| crystal | case | method | shortest distance from the molecule's O to the surface's Ti [Å] | height of the precursor's Ru above the undisturbed layer's top heavy atom [Å] | net Bader charge of the adsorbed molecule [e] |
|---|---|---|---|---|---|
| bare TiN(100) | tricarbonyl(trimethylenemethane)ruthenium adsorbed on a full inhibitor layer of 1,3-dimethylimidazol-2-ylidene (bound by IMe → C5H7N2* + ½ H2; 3.4 per nm²), less one molecule per cell,, 1.78 nm² cell | r2SCAN+rVV10 | 2.56 | 0.1 | -0.34 |